Calculated properties

Task: estimate the rev-vdW-DF2 result for Pb (Fm-3m).
Answer: cohesion energy 3.15 eV atom⁻¹
Measurements on it find a cohesive energy of 2.02 eV per atom (heat of atomization).